First-principles data

Compound  Symmetry  Method  Remark  ΔH_f [eV/atom]
ordered Sn0.25Si0.25Ge0.5  P-4m2, No. 115  DFT-PBEsol  -  0.07
BaNbNO2  P4mm, No. 99  DFT-PBEsol  -  -2.40
CsPbSbBr6  P312  MS2  doubtful: it includes the strain energy of another functional's geometry  -1.09
TaMo2SiC4  P3m1, No. 156  hybrid DFT (HSE06)  doubtful: it includes the strain energy of another functional's geometry  0.23
Ge3S2Se  C2/c, No. 15  TM  doubtful: it includes the strain energy of another functional's geometry  -0.21
CuInSTe  I212121, No. 24  optPBE-vdW  -  -0.38
MgHfF6  Fm-3m, No. 225  PET-MAD-S 1.6+D3(BJ) (machine-learned potential)  -  -4.01
Rb2CaPbO4  P2/m, No. 10  DFT (r2SCAN)  -  -1.81
NaAgS  P63/mmc, No. 194  DFT-PBEsol  -  -0.57
Li2LaBiTe4  P2/m, No. 10  PET-MAD-S 1.6 (machine-learned potential)  -  -1.10
Pt2Zn2Si  P-3m1, No. 164  hybrid DFT (HSE06)  doubtful: it includes the strain energy of another functional's geometry  -0.60
Sr2La4Pd3Pt3  I4/mmm  DFT (r2SCAN)  -  -0.92